[HSE06] C14H18Br2At2N2 [P-1], +0.75% uniaxial strain along [100]: calculated smallest direct gap = 3.540 eV
[PBEsol] B2 cesium bromide, -1.6% biaxial strain in the (110) plane: calculated smallest direct gap = 4.476 eV; vs experimental value: unstrained CsBr (Pm-3m): band gap = 7.3 eV
[r2SCANh] triclinic C34H42N6NiS4 [P-1, no. 2], at 0.5 GPa: calculated smallest direct gap = 1.218 eV
[HSE06] Hf3Fe4Sn [R-3m]: calculated smallest direct gap = 1.447 eV, hole mass (harmonic mean over directions) = 0.409 m_e
[DD-RSH-CAM] rhombohedral CsBrF2 [R-3m, no. 166], on the lattice of RbBrF2: calculated smallest direct gap = 7.812 eV
[Hartree-Fock] orthorhombic lithium magnesium bromide (Li2MgBr4) [Cmmm, no. 65], +1.6% uniaxial strain along [010]: calculated smallest direct gap = 12.59 eV
[HSE06] cubic double perovskite Ba2YbTaO6 (remark: 4f levels left out): calculated smallest direct gap = 4.968 eV
[HSE06] triclinic ordered Mg0.2Cd0.4Zn0.4O [P1, no. 1]: calculated smallest direct gap = 1.970 eV